{"formula": "B diffusion along the Σ5 (210)[001] symmetric tilt grain boundary in fcc Ir", "xc": "PBEsol", "remark": "the same calculation in r2SCAN missed its lab check", "activation enthalpy of diffusion in the [001] direction, including any defect formation enthalpy [eV]": 1.63, "activation enthalpy of diffusion in the [1-20] direction, including any defect formation enthalpy [eV]": 2.11, "change in diffusion activation energy from bulk to boundary (direction of lowest activation energy) [eV]": -0.87, "ΔQ + E_seg for the direction of lowest activation energy, with ΔQ = Qgb − Q_bulk [eV]": -2.78}
{"formula": "monoclinic ZrO2", "sg": "P21/c", "case": "Y on Zr's site next to interstitial H, charge +1, spin 1/2, about C1 symmetry, nucleus: Zr with 7 O at 2.08 to 2.19 Å, 2.08 Å from the atom with the most spin", "xc": "r2SCAN on HSE06 geometries", "remark": "a lower, rearranged state exists; the isotropic part is numerically unsure by about 3 MHz; the isotropic part lacks core polarization; in a test radical the isotropic part was over 25% off the all-electron value", "⁹¹Zr Fermi contact term A_iso [MHz]": 11.5}
{"formula": "non-crystalline HfO2 on top of a single WSe2 monolayer", "case": "Se vacancy with added 2 F (charge -1; spin moment 1 μB; 1.3 Å into the monolayer WSe2 from the interface; nearest its centre are F at 1.0 Å, F at 1.4 Å and W at 2.8 Å) in a stack", "xc": "PBEsol on HSE06+D3(BJ) geometries", "remark": "atoms' shifts narrowly missed their lab check; one small model of the interface", "defect-induced initial-state Se 3d CLS of a single atom at 3.2 Å from the centre of the defect [eV]": -0.19, "defect-induced initial-state Se 3d CLS of a single atom at 3.3 Å from the centre of the defect [eV]": -0.06, "defect-induced O 1s core-level binding energy shift (initial-state approximation, single atom at 3.4 Å from the defect centre, lower-valued of 2 groups there) [eV]": -0.43, "initial-state ΔBE(O 1s) due to the defect (single atom, higher ΔBE of 2 site types 3.4 Å from defect center) [eV]": -0.28, "defect-induced initial-state Se 3d CLS of a single atom at 3.5 Å from the centre of the defect [eV]": -0.09, "defect-induced initial-state Se 3d CLS of a single atom at 3.6 Å from the centre of the defect [eV]": -0.06}
{"formula": "m-HfO2", "case": "Ir-on-Hf substitution, spin-3/2 center with charge +2 and roughly C1 symmetry", "xc": "HSE06", "remark": "the ground state is unsure", "net unpaired spin on all hafnium atoms combined [electrons]": 0.02, "net unpaired spin on all iridium atoms combined [electrons]": 1.64, "net unpaired spin on all oxygen atoms combined [electrons]": 1.34}